Calculated properties

Within LDA, SnBi4Se7 (P-3m1) is found to have a modulus of rigidity (Hill average) of 28.57 GPa, an E_Hill of 71.74 GPa, an elastic constant C11 of 96.88 GPa, an elastic constant C12 of 27.95 GPa, an elastic constant C13 of 33.96 GPa and an elastic constant C33 of 62.09 GPa.
TiRhAs (F-43m) was studied in r²SCAN, where its lowest Γ-point phonon frequency excluding acoustic modes (imaginary reported as negative) equals 218.5 cm^-1, its average high-frequency dielectric constant equals 16.97, its lattice thermal conductivity at 300 K, averaged over x, y and z equals 31.02 W/(m·K), its average κL at 300 K (isotopically pure) equals 31.44 W/(m·K), its zero-frequency electronic refractive index (directional average) equals 4.119 and its birefringence n∥ − n⊥ relative to the optic axis equals 0.000.
Within LDA, In2Al2AsSb3 (Pmm2) is found to have a formation energy per atom of -0.2 eV atom⁻¹.
Within HSE06, Ti5Pd (P4/mmm) is found to have a lowest Γ-point phonon frequency excluding acoustic modes (imaginary reported as negative) of 83.45 cm^-1.
Zr3Mg2 (R-3m) was studied in PBEsol, where its elastic constant C33 equals 145.3 GPa, its elastic constant C44 equals 36.72 GPa, its νH equals 0.370, its polycrystalline longitudinal sound velocity equals 4.660 km/s, its polycrystalline shear wave velocity equals 2.115 km/s and its Debye temperature ΘD from the average sound velocity equals 255.0 K.
FeCo4Ge3 (P4/mmm) was studied in HSE06, where its density of states within about 0.2 eV of the Fermi energy equals 0.193 states/eV per atom, its spin polarisation in the vicinity of the Fermi level equals 39.24 % and its maximum local spin moment equals 3.369 μB.
Cd2HgSSe2 (Cmc21) was studied in M05, where its calculated Eg equals 2.4 eV.
IrGaAl2 (Cmcm) was studied in HSE06, where its density of states within about 0.2 eV of the Fermi energy equals 0.156 states/eV per atom.
Within WC, TaFe2Ni (P4/mmm) (at 2.5 GPa) is found to have a density of states within about 0.2 eV of the Fermi energy of 0.703 states/eV per atom, an avg. Fermi velocity vF of 3.316 10⁵ m/s, a spin polarisation in the vicinity of the Fermi level of -59.72 % and a maximum local spin moment of 1.486 μB.
BaSrPdSi (R3m) was studied in mBEEF (remark: doubtful), where its avg. Fermi velocity vF equals 3.167 10⁵ m/s.
CaBaSe2 (R-3m) was studied in PBEsol (remark: without LO-TO splitting), where its ω_max(Γ) equals 207 cm^-1.
Within r²SCAN, Mg5ZnSe2Te4 (P3m1) is found to have a hole eff. mass (directional harmonic avg.) of 0.438 m0.